Q: What does HSE12 give for rhombohedral Ta4Cr3C7 (space group R3, no. 146)?
A: The DOS within ~0.4 eV of E_F is 0.090 states/eV per atom, the spin polarisation of the electronic states near the Fermi level is -73.75 % and the maximum local spin moment is 2.608 Bohr magnetons.

Task: estimate the HSE06 result for inverse trirutile Cr2WO6 (remark: not the ground state).
Answer: calculated band-gap energy 2.34 eV

Q: What does PBEsol give for Nb substituting for Si (NbSi) in MgSiO3 post-perovskite (1 in every 12 substituted)?
A: The total magnetic moment per cell is 1 Bohr magnetons.

Q: What does PBEsol give for the neutral Na self-interstitial (Na_i) in orthorhombic NaBa2Ni3O6 (space group Fmmm, no. 69) (24-atom host supercell)?
A: The total magnetic moment per cell is 1 Bohr magnetons and the maximum local spin moment is 0.196 Bohr magnetons.

Q: What does PBEsol give for Fe substituting for Co (FeCo) in tetragonal NbCoAl5 (space group P4/mmm, no. 123) (1 in every 4 substituted)?
A: The substitutional energy is 0.35 eV.

Task: estimate the HSE06 result for a (10-10) slab of hexagonal HfPdIn (space group P-62m, no. 189) (6.6 Å thick layer).
Answer: DOS within ~0.2 eV of E_F 0.635 states/eV per atom

Q: What does HSE06 give for tetragonal W2IrRh3Al2 (space group I4mm, no. 107)?
A: The DOS within ~0.4 eV of E_F is 0.201 states/eV per atom, the isotropic shear modulus μ (Hill approximation) is 168.3 GPa, the modulus of elasticity (Hill average) is 421.2 GPa, the highest zone-center phonon frequency of the computed cell is 382.9 1/cm, the E_mix (ref. WRh2Al and WIr2Al, both P4/mmm) is -5.267 meV atom⁻¹ and the isotropic Poisson ratio (VRH) is 0.252.

Task: estimate the BEEF-vdW result for a (010) slab of orthorhombic Ba3MgGe2 (space group Ibam, no. 72) (7.7 Å thick layer) (remark: doubtful: it includes the strain energy of another functional's geometry).
Answer: γ_surf 0.40 J m-2

Task: estimate the LDA result for a (100) slab of tetragonal CaZn2GaSi (space group I-4m2, no. 119) (6.0 Å thick layer).
Answer: workfunction 4.06 eV

Task: estimate the LDA result for a (110) slab of tetragonal Y5PtAu4 (space group P4/mmm, no. 123) (10.0 Å thick layer).
Answer: DOS within ~0.2 eV of E_F 0.770 states/eV per atom

Task: estimate the HSE06 result for a (10-11) slab of trigonal Ba2SrSb2 (space group P-3m1, no. 164) (12.3 Å thick layer).
Answer: VBM depth below vacuum 2.90 eV

Task: estimate the r2SCAN+SOC result for La substituting for Sr (LaSr) in tetragonal SrZn2Al6 (space group P4/mmm, no. 123) (1 in every 4 substituted).
Answer: substitutional energy -0.64 eV

Q: What does mBEEF give for Bi substituting for Sn (BiSn) in cubic ordered Mg2Si0.25Sn0.75 (space group Pm-3m, no. 221) (1 in every 6 substituted)?
A: The calculated HOMO-LUMO gap is 0.000 eV.

Q: What does r²SCAN give for a (100) slab of monoclinic Mg3PdIn (space group C2/m, no. 12) (10.2 Å thick layer)?
A: The γ_surf is 0.74 J m-2.

Q: What does PBEsol give for Cr3Ge (space group Pm-3n)?
A: The DOS within ~0.4 eV of E_F is 0.756 states/eV per atom.

Q: What does mBEEF give for a neutral Ta vacancy (site 1 of 5) in Ta5W2VC8 (space group Cm) (48-atom cell, from the pure elements) (remark: doubtful: it includes the strain energy of another functional's geometry)?
A: The formation enthalpy is 3.55 eV.

Task: estimate the r²SCAN result for a (10-11) slab of rhombohedral Ta12Cr (space group R-3m, no. 166) (4.6 Å thick layer).
Answer: mean NN distance 2.588 Å, z_max − z_min of the slab's atomic positions 3.283 Å and minimum interatomic distance 2.393 Å

Q: What does MACE-MPA-0 (machine-learned potential) give for orthorhombic ordered Sn0.75Si0.25Se2 (space group C222, no. 21)?
A: The cell volume per atom is 27.2 Å³/atom.

Task: estimate the HSE12 result for a (0001) slab of hexagonal CaAu3Zn3 (space group P6_3/m, no. 176) (4.2 Å thick layer).
Answer: VBM depth below vacuum 3.77 eV

Task: estimate the PBEsol result for Zr substituting for La (ZrLa) in trigonal La2Zn3Al6 (space group P31m, no. 157) (1 in every 6 substituted).
Answer: substitutional energy 1.24 eV

Q: What does HISS+SOC give for the (010) surface of Na2TlAs (space group P21/m) (9.1 Å film)?
A: The calculated minimum vertical band gap is 0.888 eV.

Q: What does r²SCAN give for a (100) slab of tetragonal ScB4 (space group P4/mbm, no. 127) (3.5 Å thick layer)?
A: The γ_surf is 2.03 J m-2.

Task: estimate the r²SCAN result for the neutral Cr vacancy (VCr) (next to 8 Cr) in tetragonal WCr3 (space group P4/mmm, no. 123) (32-site supercell, μ_W at the W-rich limit) (remark: doubtful).
Answer: formation enthalpy 3.50 eV

Task: estimate the r²SCAN result for the neutral Ni vacancy (VNi) in cubic Sr2FeNiO6 (space group Fm-3m, no. 225) (40-atom host supercell).
Answer: DOS within ~0.4 eV of E_F 0.546 states/eV per atom, total magnetic moment per cell 18.12 Bohr magnetons and maximum local spin moment 2.903 Bohr magnetons